Crystal & System & Functional & Remark & Result \\
\hline
amorphous In-Zn oxide (In:Zn = 1:5) & O atom (bonded to 4 Zn at 1.94 to 2.03 Å), defect-free, quenched sample 4 & LAK on r2SCAN geometries & such values missed their lab check; a learned potential made the glass & C_Q(¹⁷O) -1.96 MHz \\
amorphous oxide with a metal composition of In:Ga:Zn = 5:1:3 & O atom (bonded to 3 In and 1 Zn at 1.98 to 2.27 Å), melt-quench model no. 6, without defects & r2SCAN with semicore states & such values missed their lab check; a learned potential made the glass & C_Q(¹⁷O) -2.25 MHz \\
amorphous oxide with a metal composition of In:Ga:Zn = 3:2:1 & O atom (bonded to 2 In and 1 Ga; 2.73 Å from the defect) at an O vacancy (charge +2; the missing O was bonded to 4 In; nearest metals In at 2.3 Å, In at 2.4 Å, In at 2.6 Å, In at 2.7 Å and Ga at 3.3 Å) & r2SCAN & such values missed their lab check; a learned potential made the glass; the structure isn't a minimum in HSE06 & C_Q(¹⁷O) 5.07 MHz; electric field gradient asymmetry parameter 0.65 \\
amorphous oxide with a metal composition of In:Ga:Zn = 10:1:1 & O atom (bonded to 3 In and 1 Zn; 3.84 Å from the defect) at interstitial H (charge -1; as a hydroxyl; nearest metals In at 2.4 Å, In at 2.7 Å, In at 2.8 Å, Ga at 2.9 Å and In at 3.4 Å) & LAK on r2SCAN geometries & such values missed their lab check; a learned potential made the glass; the structure isn't a minimum in HSE06; it may ionize in a larger cell; metals trap two of the electrons, and in HSE06 such forms are almost never as stable as charge +1; includes a lasting rearrangement of the glass & C_Q(¹⁷O) 3.31 MHz \\
a-GaZnO (Ga:Zn = 1:5) & O atom (bonded to 1 Ga and 2 Zn at 1.85 to 1.93 Å), melt-quench model no. 4, without defects & LAK on r2SCAN geometries & such values missed their lab check; a learned potential made the glass & C_Q(¹⁷O) 4.00 MHz \\
amorphous Ga2O3 & O atom (bonded to 3 Ga; 2.39 Å from the defect) at an O vacancy with one H 2.5 Å away (charge -1; as H on metal; the missing O was bonded to 3 Ga; the metals nearest to the vacant site are Ga at 1.1 Å, Ga at 1.6 Å, Ga at 2.5 Å, Ga at 3.1 Å and Ga at 3.4 Å) & HSE06 on r2SCAN geometries & such values missed their lab check; a learned potential made the glass; metals trap two of the electrons & C_Q(¹⁷O) 6.80 MHz \\
a-GaZnO (Ga:Zn = 1:2) & O atom (neighbours Ga at 1.91 Å (which has 4 O), Zn at 1.94 Å (4 O), Zn at 1.99 Å (3 O), Zn at 2.04 Å (4 O); 2.54 Å from the defect) at interstitial H (charge -1; as H on metal; nearest metals Zn at 1.7 Å, Zn at 1.7 Å, Zn at 2.6 Å, Ga at 2.7 Å and Zn at 2.7 Å) & r2SCAN & such values missed their lab check; a learned potential made the glass; usually not the lowest form at this charge & C_Q(¹⁷O) 2.21 MHz; electric field gradient asymmetry parameter 0.54 \\
a-InGaO (In:Ga = 1:2) & O atom (bonded to 1 In and 2 Ga; 3.10 Å from the defect) at interstitial H (charge +1; as a hydroxyl; nearest metals Ga at 2.4 Å, Ga at 2.5 Å, In at 2.5 Å, Ga at 2.6 Å and In at 2.8 Å) & HSE06 on r2SCAN geometries & such values missed their lab check; a learned potential made the glass; the sign means little, as η is near 1 & C_Q(¹⁷O) -5.00 MHz \\
a-GaZnO (Ga:Zn = 5:1) & O atom (bonded to 3 Ga and 1 Zn at 1.86 to 2.20 Å), melt-quench model no. 3, without defects & r2SCAN with semicore states & such values missed their lab check; a learned potential made the glass & C_Q(¹⁷O) 3.37 MHz \\
amorphous oxide with a metal composition of In:Ga:Zn = 1:1:4 & O atom (bonded to 1 In and 3 Zn at 1.92 to 2.27 Å), melt-quench model no. 5, without defects & LAK on r2SCAN geometries & such values missed their lab check; a learned potential made the glass & C_Q(¹⁷O) -2.48 MHz \\
amorphous In-Ga-Zn oxide (In:Ga:Zn = 4:1:1) & O atom (bonded to 3 In and 1 Ga; 3.97 Å from the defect) at an O vacancy (charge +2; the missing O was bonded to 4 In; nearest metals In at 2.0 Å, In at 2.3 Å, In at 2.5 Å, In at 2.6 Å and In at 3.1 Å) & HSE06 on r2SCAN geometries & such values missed their lab check; a learned potential made the glass; includes a lasting rearrangement of the glass & C_Q(¹⁷O) 4.10 MHz \\
a-InGaO (In:Ga = 1:5) & O atom (bonded to 2 In and 1 Ga; to 1 In and 2 Ga without the defect; 3.45 Å from the defect) at an O vacancy (charge +2; the missing O was bonded to 3 Ga; nearest metals Ga at 1.8 Å, Ga at 1.9 Å, Ga at 3.3 Å, Ga at 3.5 Å and Ga at 3.6 Å) & LAK on r2SCAN geometries & such values missed their lab check; a learned potential made the glass; includes a lasting rearrangement of the glass & C_Q(¹⁷O) -3.32 MHz \\
amorphous oxide with a metal composition of In:Ga:Zn = 3:1:1 & O atom (bonded to 1 In, 1 Ga and 2 Zn; 2.59 Å from the defect) at interstitial H (charge +1; as a hydroxyl; nearest metals Zn at 2.2 Å, In at 2.4 Å, In at 2.6 Å, Ga at 2.6 Å and In at 2.9 Å) & HSE06 on r2SCAN geometries & such values missed their lab check; a learned potential made the glass & C_Q(¹⁷O) -1.85 MHz \\
amorphous In-Ga-Zn oxide (In:Ga:Zn = 5:1:6) & O atom (of a hydroxyl; neighbours Zn at 2.03 Å (which has 4 O), In at 2.28 Å (5 O), In at 2.28 Å (5 O); H at 0.986 Å; 0.99 Å from the defect) at an O vacancy holding two H (charge 0; as one H on metal and a hydroxyl; the missing O was bonded to 2 In and 1 Ga; nearest metals Ga at 1.9 Å, In at 2.3 Å, In at 2.5 Å, Zn at 3.2 Å and Zn at 3.8 Å) & r2SCAN & such values missed their lab check; a learned potential made the glass; it may ionize in a larger cell & C_Q(¹⁷O) -5.06 MHz; electric field gradient asymmetry parameter 0.15 \\
amorphous oxide with a metal composition of In:Ga:Zn = 1:2:1 & O atom (bonded to 3 Ga and 1 Zn; to 2 Ga and 1 Zn without the defect; 2.38 Å from the defect) at interstitial H (charge -1; as H on metal; nearest metals Ga at 1.6 Å, Zn at 2.1 Å, In at 2.8 Å, Zn at 3.0 Å and Zn at 3.2 Å) & HSE06 on r2SCAN geometries & such values missed their lab check; a learned potential made the glass; usually not the lowest form at this charge & C_Q(¹⁷O) 2.32 MHz \\
amorphous In$_2$O$_3$ & O atom (bonded to 3 In; 2.84 Å from the defect) at an O vacancy holding two H (charge 0; as two H on metals; the missing O was bonded to 4 In; nearest metals In at 2.0 Å, In at 2.2 Å, In at 2.3 Å, In at 2.4 Å and In at 3.3 Å) & HSE06 on r2SCAN geometries & such values missed their lab check; a learned potential made the glass & C_Q(¹⁷O) 5.26 MHz \\